Task: estimate the HSE06 result for Ag_Au in YAuSi in P31m (1 out of 9).
Answer: density of states within about 0.4 eV of the Fermi energy 0.133 states/eV per atom

Q: What does r2SCAN give for a sheet of LiH2N?
A: The ionisation energy is 4.61 eV.

Q: What does HSE06 give for NaAlSn₂O₆ in R3?
A: The electron band mass is 0.30 m_0.

Task: estimate the mBEEF result for Ba₅P₄ (001) in Cmce (film thickness 16.7 Å).
Answer: electron affinity χ 1.32 eV

Q: What does SCAN+rVV10 give for Na3Li2RuO4 in C2 (remark: doubtful: it includes the strain energy of another functional's geometry)?
A: The E_mix (ref. Li₅RuO₄ and Na₅RuO₄, both C2/m) is 64.16 meV/atom.

Q: What does SG4 give for Pd₅Au₄Ag₂ in P1̄?
A: The density of states within about 0.4 eV of the Fermi energy is 0.730 states/eV per atom.

Q: What does SevenNet-0 (machine-learned potential) give for SrCaAg (100) in I4mm (film thickness 7.6 Å)?
A: The surface energy γ is 0.35 J/m2.

Task: estimate the HSE06 result for neutral V_Ta in Ta₄NiAl in P4/mcc (24-site supercell).
Answer: density of states within about 0.4 eV of the Fermi energy 0.568 states/eV per atom

Task: estimate the HSE06 result for SrCaNF (112̄0) in R3m (film thickness 5.4 Å).
Answer: mean nearest-neighbour distance 2.329 Å, z_max − z_min of the slab's atomic positions 3.744 Å and shortest interatomic contact 2.238 Å

Q: What does PBEsol give for Co₂Fe (101) in I4/mcm (film thickness 8.6 Å)?
A: The mean nearest-neighbour distance is 2.289 Å, the z_max − z_min of the slab's atomic positions is 7.832 Å and the shortest interatomic contact is 2.236 Å.

Task: estimate the HSE06 result for Nb₂WMo₈ (100) in C2/m (film thickness 7.8 Å).
Answer: computed bandgap 0.00 eV

Q: What does HSE06 give for the (11-20) surface of InAl3P2As2 in R3m (4.0 Å film)?
A: The electron affinity χ is 3.46 eV.

Task: estimate the PBEsol+DMFT result for Hf₂VC₃ (110) in I4/mmm (film thickness 4.5 Å).
Answer: largest local d moment surviving at long times in the paramagnet 0.170 μB, largest instantaneous d-electron local moment 1.752 μB and m*/m_band 1.131

Q: What does r2SCAN give for Bi_Pb (site 2 of 2) in lead monoxide in P2₁2₁2₁ (1 out of 16)?
A: The cell parameter a is 5.308 Å, the lattice constant b is 5.512 Å, the c is 10.72 Å, the mean dopant-site bond length (CN = 3) is 2.138 Å and the relative variation of the volume per atom is -1.030 %.

Task: estimate the PBEsol result for fluorite-type PtSn₂ (311) in Fm3̄m (film thickness 3.9 Å).
Answer: surface energy γ 0.99 J/m2

Q: What does PBEsol give for VRuNi₂Si₅ in Imm2?
A: The density of states within about 0.4 eV of the Fermi energy is 0.324 states/eV per atom.

Q: What does r2SCAN give for In₃P₂As in Pmm2?
A: The V/N is 26.6 Å^3/atom.

Task: estimate the HSE06 result for Ga_Sn in Ba₃Rh₄Sn₄ in I4̄2m (1 out of 12).
Answer: density of states within about 0.4 eV of the Fermi energy 0.468 states/eV per atom

Q: What does r2SCAN give for the (111) surface of Cs2UBr6 in Fm-3m (19.1 Å film) (remark: doubtful)?
A: The density of states within about 0.2 eV of the Fermi energy is 0.377 states/eV per atom and the electron spin polarization in an energy window around EF is 100 %.

Q: What does EAM (force field) give for ZrCo2Al in Fm-3m?
A: The V/N is 14.9 Å^3/atom.

Q: What does r2SCAN give for CsRbS₂ in Imm2?
A: The heat of formation is -1.12 eV/atom.

Q: What does LDA give for Lu_Au in A15 V₃Au (Lu doping level: 25%)?
A: The density of states within about 0.4 eV of the Fermi energy is 1.336 states/eV per atom.

Task: estimate the PBEsol result for the (001) surface of wolframite-type MgWO4 in P2/c (4.9 Å film).
Answer: ionisation energy 7.78 eV

Q: What does r2SCAN give for LaCoN₃ (100) in P1̄ (film thickness 4.0 Å)?
A: The ionisation energy is 3.05 eV.